First-principles data

Al3C (space group R-3m) / r2SCAN / daylight through a 10 nm film: 22 %
Rb2Te2Se3 (space group C2/m, monoclinic) / r2SCAN+rVV10 / daylight through a 10 nm film: 43 %